DFT results

According to r2SCAN, orthorhombic Cu$_2$ZnSiTe$_2$Se$_2$ (Fmm2) has a largest longitudinal piezoelectric stress constant of 0.12 C/m2, a largest longitudinal piezoelectric charge coefficient of 1.4 pC/N, a largest shear component of the piezoelectric strain tensor of 2.3 pC/N, a magnitude of d$_h$ of 0.5 pC/N, a longitudinal g$_{max}$ of 12.6 mV m/N and a maximum piezoelectric coupling k² for the thickness mode of 0.1 %.
According to r2SCAN, trigonal Ca$_3$ZnGe$_5$O$_{14}$ (P321) has a largest longitudinal piezoelectric stress constant of 0.11 C/m2, a largest longitudinal piezoelectric charge coefficient of 2.4 pC/N, a largest shear component of the piezoelectric strain tensor of 5.6 pC/N, a magnitude of d$_h$ of 0.0 pC/N, a longitudinal g$_{max}$ of 13.3 mV m/N and a maximum piezoelectric coupling k² for the thickness mode of 0.0 %.
According to r2SCAN+rVV10 and r2SCAN, hexagonal Zn$_2$In$_2$S$_5$ (P6$_3$mc) has a largest longitudinal piezoelectric stress constant of 1.09 C/m2, a largest longitudinal piezoelectric charge coefficient of 13.4 pC/N, a largest shear component of the piezoelectric strain tensor of 11.1 pC/N, a magnitude of d$_h$ of 9.0 pC/N, a longitudinal g$_{max}$ of 105 mV m/N and a maximum piezoelectric coupling k² for the thickness mode of 9.9 %.
According to r2SCAN, orthorhombic SrAl$_4$S$_7$ (Pmn2$_1$) has a largest longitudinal piezoelectric stress constant of 0.95 C/m2, a magnitude of d$_h$ of 29.0 pC/N and a longitudinal g$_{max}$ of 284 mV m/N.
At the r2SCAN level, TeO3 (P6322) shows a largest longitudinal piezoelectric stress constant of 0.00 C/m2, a largest longitudinal piezoelectric charge coefficient of 0.0 pC/N, a largest shear component of the piezoelectric strain tensor of 7.0 pC/N, a magnitude of d$_h$ of 0.0 pC/N, a longitudinal g$_{max}$ of 0.0 mV m/N and a maximum piezoelectric coupling k² for the thickness mode of 0.0 %.
At the r2SCAN+U and HSE06 level, CaMn4O6 (P21) shows a largest longitudinal piezoelectric stress constant of 0.44 C/m2, a largest longitudinal piezoelectric charge coefficient of 2.4 pC/N, a largest shear component of the piezoelectric strain tensor of 3.7 pC/N, a magnitude of d$_h$ of 2.1 pC/N, a longitudinal g$_{max}$ of 15.8 mV m/N and a maximum piezoelectric coupling k² for the thickness mode of 0.6 %.
At the r2SCAN+U+rVV10 and HSE06 level, orthorhombic (NH$_4$)$_2$VOF$_4$ (Pna2$_1$) shows a largest longitudinal piezoelectric stress constant of 0.31 C/m2, a largest longitudinal piezoelectric charge coefficient of 5.0 pC/N, a largest shear component of the piezoelectric strain tensor of 9.7 pC/N, a magnitude of d$_h$ of 3.9 pC/N, a longitudinal g$_{max}$ of 71.8 mV m/N and a maximum piezoelectric coupling k² for the thickness mode of 1.9 %.
According to r2SCAN+rVV10 and r2SCAN, tetragonal cuprous aluminum tetrabromide (CuAlBr$_4$) (P$\bar{4}$2c) has a largest longitudinal piezoelectric stress constant of 0.11 C/m2, a largest longitudinal piezoelectric charge coefficient of 4.3 pC/N, a largest shear component of the piezoelectric strain tensor of 11.7 pC/N, a magnitude of d$_h$ of 0.0 pC/N, a longitudinal g$_{max}$ of 98.5 mV m/N and a maximum piezoelectric coupling k² for the thickness mode of 0.7 %.
At the r2SCAN level, orthorhombic La$_2$AgAlS$_5$ (Cmc2$_1$) shows a largest longitudinal piezoelectric stress constant of 0.40 C/m2, a largest longitudinal piezoelectric charge coefficient of 9.5 pC/N, a largest shear component of the piezoelectric strain tensor of 17.3 pC/N, a magnitude of d$_h$ of 2.6 pC/N, a longitudinal g$_{max}$ of 54.5 mV m/N and a maximum piezoelectric coupling k² for the thickness mode of 1.1 %.
According to r2SCAN+U+rVV10 and HSE06, monoclinic NH$_4$VO(PO$_4$)·H$_2$O (P2$_1$) has a largest longitudinal piezoelectric stress constant of 0.38 C/m2, a largest longitudinal piezoelectric charge coefficient of 8.6 pC/N, a largest shear component of the piezoelectric strain tensor of 19.1 pC/N, a magnitude of d$_h$ of 3.7 pC/N, a longitudinal g$_{max}$ of 144 mV m/N and a maximum piezoelectric coupling k² for the thickness mode of 3.3 %.
At the r2SCAN level, ZnGaAlS4 (I-4) shows a largest longitudinal piezoelectric stress constant of 0.16 C/m2, a largest longitudinal piezoelectric charge coefficient of 1.8 pC/N, a largest shear component of the piezoelectric strain tensor of 3.8 pC/N, a magnitude of d$_h$ of 0.0 pC/N, a longitudinal g$_{max}$ of 25.7 mV m/N and a maximum piezoelectric coupling k² for the thickness mode of 0.3 %.
At the r2SCAN level, trigonal La$_6$ZnGe$_2$S$_{14}$ (P3) shows a largest longitudinal piezoelectric stress constant of 0.95 C/m2, a largest longitudinal piezoelectric charge coefficient of 17.4 pC/N, a largest shear component of the piezoelectric strain tensor of 21.2 pC/N, a magnitude of d$_h$ of 2.3 pC/N, a longitudinal g$_{max}$ of 60.5 mV m/N and a maximum piezoelectric coupling k² for the thickness mode of 3.4 %.
According to r2SCAN+U and HSE06, BiNi2InO6 (R3) has a largest longitudinal piezoelectric stress constant of 0.99 C/m2, a largest longitudinal piezoelectric charge coefficient of 5.4 pC/N, a largest shear component of the piezoelectric strain tensor of 6.2 pC/N, a magnitude of d$_h$ of 3.7 pC/N, a longitudinal g$_{max}$ of 43.3 mV m/N and a maximum piezoelectric coupling k² for the thickness mode of 3.6 %.
According to r2SCAN+rVV10 and r2SCAN, trigonal ordered W$_{0.75}$Mo$_{0.25}$TeSe (P3m1) has a largest longitudinal piezoelectric stress constant of 0.05 C/m2, a largest longitudinal piezoelectric charge coefficient of 0.4 pC/N, a largest shear component of the piezoelectric strain tensor of 0.8 pC/N, a magnitude of d$_h$ of 0.1 pC/N, a longitudinal g$_{max}$ of 2.4 mV m/N and a maximum piezoelectric coupling k² for the thickness mode of 0.0 %.
At the r2SCAN+rVV10 and r2SCAN level, cubic ordered ZnTe$_{0.25}$Se$_{0.75}$ (P$\bar{4}$3m) shows a largest longitudinal piezoelectric stress constant of 0.01 C/m2, a largest longitudinal piezoelectric charge coefficient of 0.1 pC/N, a largest shear component of the piezoelectric strain tensor of 0.2 pC/N, a magnitude of d$_h$ of 0.0 pC/N, a longitudinal g$_{max}$ of 1.2 mV m/N and a maximum piezoelectric coupling k² for the thickness mode of 0.0 %.
At the r2SCAN level, tetragonal YBi(PO$_4$)$_2$ (I$\bar{4}$m2) shows a largest longitudinal piezoelectric stress constant of 0.60 C/m2, a largest longitudinal piezoelectric charge coefficient of 4.5 pC/N, a largest shear component of the piezoelectric strain tensor of 8.9 pC/N, a magnitude of d$_h$ of 0.0 pC/N, a longitudinal g$_{max}$ of 34.6 mV m/N and a maximum piezoelectric coupling k² for the thickness mode of 1.2 %.
According to r2SCAN+rVV10 and r2SCAN, ZrSe2 (P63mc) has a largest longitudinal piezoelectric stress constant of 0.06 C/m2, a largest longitudinal piezoelectric charge coefficient of 3.5 pC/N, a largest shear component of the piezoelectric strain tensor of 10.1 pC/N, a magnitude of d$_h$ of 2.2 pC/N, a longitudinal g$_{max}$ of 29.8 mV m/N and a maximum piezoelectric coupling k² for the thickness mode of 0.2 %.
According to r2SCAN, Sr2BiVO6 (Cmc21) has a largest longitudinal piezoelectric stress constant of 0.21 C/m2, a largest longitudinal piezoelectric charge coefficient of 0.7 pC/N, a largest shear component of the piezoelectric strain tensor of 6.1 pC/N, a magnitude of d$_h$ of 4.8 pC/N, a longitudinal g$_{max}$ of 7.0 mV m/N and a maximum piezoelectric coupling k² for the thickness mode of 0.2 %.
According to r2SCAN, Si2BP (I-42d) has a largest longitudinal piezoelectric stress constant of 0.23 C/m2, a largest longitudinal piezoelectric charge coefficient of 0.9 pC/N, a largest shear component of the piezoelectric strain tensor of 1.8 pC/N, a magnitude of d$_h$ of 0.0 pC/N, a longitudinal g$_{max}$ of 8.9 mV m/N and a maximum piezoelectric coupling k² for the thickness mode of 0.2 %.
According to r2SCAN+rVV10 and r2SCAN, monoclinic AgMgGaTe$_3$ (Cm) has a largest longitudinal piezoelectric stress constant of 0.11 C/m2, a largest longitudinal piezoelectric charge coefficient of 2.9 pC/N, a largest shear component of the piezoelectric strain tensor of 7.0 pC/N, a magnitude of d$_h$ of 0.4 pC/N, a longitudinal g$_{max}$ of 31.9 mV m/N and a maximum piezoelectric coupling k² for the thickness mode of 0.2 %.
According to r2SCAN, orthorhombic Ca$_2$BiVO$_6$ (Cmc2$_1$) has a largest longitudinal piezoelectric stress constant of 0.11 C/m2, a largest longitudinal piezoelectric charge coefficient of 1.8 pC/N, a largest shear component of the piezoelectric strain tensor of 6.5 pC/N, a magnitude of d$_h$ of 5.2 pC/N, a longitudinal g$_{max}$ of 12.5 mV m/N and a maximum piezoelectric coupling k² for the thickness mode of 0.0 %.
At the r2SCAN level, orthorhombic LiNdTi$_2$O$_6$ (Pmc2$_1$) shows a largest longitudinal piezoelectric stress constant of 3.99 C/m2, a largest longitudinal piezoelectric charge coefficient of 31.5 pC/N, a largest shear component of the piezoelectric strain tensor of 61.9 pC/N, a magnitude of d$_h$ of 17.5 pC/N, a longitudinal g$_{max}$ of 88.2 mV m/N and a maximum piezoelectric coupling k² for the thickness mode of 28.1 %.
According to r2SCAN, cubic cobalt arsenic sulfide (CoAsS) (P2$_1$3) has a largest longitudinal piezoelectric stress constant of 0.15 C/m2, a largest longitudinal piezoelectric charge coefficient of 0.7 pC/N, a largest shear component of the piezoelectric strain tensor of 1.2 pC/N, a magnitude of d$_h$ of 0.0 pC/N, a longitudinal g$_{max}$ of 3.5 mV m/N and a maximum piezoelectric coupling k² for the thickness mode of 0.0 %.
At the r2SCAN level, orthorhombic RuAsP (Pmn2$_1$) shows a largest longitudinal piezoelectric stress constant of 0.14 C/m2, a largest longitudinal piezoelectric charge coefficient of 0.6 pC/N, a largest shear component of the piezoelectric strain tensor of 1.2 pC/N, a magnitude of d$_h$ of 0.6 pC/N, a longitudinal g$_{max}$ of 2.1 mV m/N and a maximum piezoelectric coupling k² for the thickness mode of 0.0 %.
At the r2SCAN+U and HSE06 level, double perovskite CaMnTi$_2$O$_6$ (P4$_2$mc) shows a largest longitudinal piezoelectric stress constant of 4.73 C/m2, a largest longitudinal piezoelectric charge coefficient of 22.9 pC/N, a largest shear component of the piezoelectric strain tensor of 21.0 pC/N, a magnitude of d$_h$ of 12.0 pC/N, a longitudinal g$_{max}$ of 47.5 mV m/N and a maximum piezoelectric coupling k² for the thickness mode of 18.4 %.
At the r2SCAN+U and HSE06 level, tetragonal TaMoO$_4$ (I4$_1$md) shows a largest longitudinal piezoelectric stress constant of 2.25 C/m2, a largest longitudinal piezoelectric charge coefficient of 14.8 pC/N, a largest shear component of the piezoelectric strain tensor of 16.4 pC/N, a magnitude of d$_h$ of 5.8 pC/N, a longitudinal g$_{max}$ of 54.6 mV m/N and a maximum piezoelectric coupling k² for the thickness mode of 7.5 %.
At the r2SCAN level, tetragonal Ca$_4$SbAsO (I4mm) shows a largest longitudinal piezoelectric stress constant of 0.88 C/m2, a largest longitudinal piezoelectric charge coefficient of 11.4 pC/N, a largest shear component of the piezoelectric strain tensor of 10.6 pC/N, a magnitude of d$_h$ of 6.6 pC/N, a longitudinal g$_{max}$ of 78.3 mV m/N and a maximum piezoelectric coupling k² for the thickness mode of 6.0 %.
According to r2SCAN+U and HSE06, hexagonal BaMnSi$_3$O$_9$ (P$\bar{6}$c2) has a largest longitudinal piezoelectric stress constant of 0.04 C/m2, a largest longitudinal piezoelectric charge coefficient of 0.3 pC/N, a largest shear component of the piezoelectric strain tensor of 0.6 pC/N, a magnitude of d$_h$ of 0.0 pC/N, a longitudinal g$_{max}$ of 3.9 mV m/N and a maximum piezoelectric coupling k² for the thickness mode of 0.0 %.
At the r2SCAN+U and HSE06 level, MnScInF6 (P312) shows a largest longitudinal piezoelectric stress constant of 0.17 C/m2, a largest longitudinal piezoelectric charge coefficient of 6.7 pC/N, a largest shear component of the piezoelectric strain tensor of 13.4 pC/N, a magnitude of d$_h$ of 0.0 pC/N, a longitudinal g$_{max}$ of 56.2 mV m/N and a maximum piezoelectric coupling k² for the thickness mode of 0.3 %.
At the r2SCAN level, rhombohedral Li$_2$ZrTeO$_6$ (R3) shows a largest longitudinal piezoelectric stress constant of 0.45 C/m2, a largest longitudinal piezoelectric charge coefficient of 2.1 pC/N, a largest shear component of the piezoelectric strain tensor of 3.9 pC/N, a magnitude of d$_h$ of 5.4 pC/N, a longitudinal g$_{max}$ of 13.4 mV m/N and a maximum piezoelectric coupling k² for the thickness mode of 0.5 %.
According to r2SCAN+rVV10 and r2SCAN, tetragonal Ba$_2$ZnTe$_2$F$_2$ (P$\bar{4}$m2) has a largest longitudinal piezoelectric stress constant of 0.01 C/m2, a largest longitudinal piezoelectric charge coefficient of 0.1 pC/N, a largest shear component of the piezoelectric strain tensor of 2.0 pC/N, a magnitude of d$_h$ of 0.0 pC/N, a longitudinal g$_{max}$ of 1.2 mV m/N and a maximum piezoelectric coupling k² for the thickness mode of 0.0 %.
At the r2SCAN level, tetragonal AgMg$_2$InS$_4$ (I$\bar{4}$2m) shows a largest longitudinal piezoelectric stress constant of 0.32 C/m2, a largest longitudinal piezoelectric charge coefficient of 6.1 pC/N, a largest shear component of the piezoelectric strain tensor of 11.1 pC/N, a magnitude of d$_h$ of 0.0 pC/N, a longitudinal g$_{max}$ of 88.6 mV m/N and a maximum piezoelectric coupling k² for the thickness mode of 1.6 %.